## TiNbGe2 [Cmmm], (010) surface, 7.0 Å film
GGA-PBEsol results
mean density of states in a window of roughly ±0.2 eV centred on E$_{F}$: 0.759 states/eV per atom

## Mg$_{2}$SnGeO$_{6}$ [R3, rhombohedral], v$_\text{O}^{×}$ center (site 2 of 2), 40-atom supercell, referenced to the pure elements
r²SCAN results
ΔE$_{f}$: 5.23 eV

## MgSnO$_{2}$ [P2$_{1}$/m, monoclinic], (010) slab, slab thickness = 3.5 Å
GGA-PBEsol results
specific surface energy: 0.78 J/m²

## RbCd$_{4}$As$_{3}$ [R$\bar{3}$m, rhombohedral], Cs$_\text{Rb}$ center, 1 of 4 replaced
GGA-PBEsol results
mean density of states in a window of roughly ±0.4 eV centred on E$_{F}$: 0.083 states/eV per atom